Q: What does HSE give for an ordered Cd₀.₄Hg₀.₂Zn₀.₄S(010) slab (#8) (slab thickness = 6.0 Å)?
A: The E_vac − E_CBM is 3.8 eV.

Task: estimate the LDA result for FeTeSe (#10).
Answer: density of states within about 0.4 eV of the Fermi energy 0.491 states/eV per atom

Q: What does GGA-PBEsol give for MnRh4NiGa2 (P4/mmm)?
A: The density of states within about 0.4 eV of the Fermi energy is 0.814 states/eV per atom, the spin polarisation in the vicinity of the Fermi level is -0.74 % and the largest on-site spin moment is 3.485 μB.

Q: What does PET-OMat-S (machine-learned potential) give for LaCoAl intermetallic (#57)?
A: The ΔE_f is -0.4 eV/atom.